PET-MAD-S 1.6 (machine-learned potential) gives Ga6PAs2Sb3 in P3m1 a shear modulus (Hill average) of 35.28 GPa, a Young's modulus (Hill average) of 87.78 GPa, an elastic constant C11 of 107.4 GPa, an elastic constant C12 of 33.09 GPa, an elastic constant C13 of 27.88 GPa and an elastic constant C33 of 122.2 GPa.

DFT (LDA) predicts that VNiGa2 in P4/mmm has a density of states within about 0.2 eV of the Fermi level of 0.509 states/eV per atom and a mean Fermi velocity of 3.586 10⁵ m/s.